First-principles data

When an O atom (bonded to 1 Ga and 3 Zn; to 1 Ga and 2 Zn without the defect; 3.81 Å from the defect) at an O vacancy (charge 0; the missing O was bonded to 1 In, 1 Ga and 2 Zn; nearest metals Ga at 1.7 Å, Zn at 1.8 Å, Zn at 2.3 Å, In at 2.4 Å and Zn at 3.2 Å) in InGaZnO4 (amorphous) is calculated with HSE06 on r2SCAN geometries (remark: such values missed their lab check; a learned potential made the glass), the quadrupole coupling C_Q of ¹⁷O is -2.74 MHz.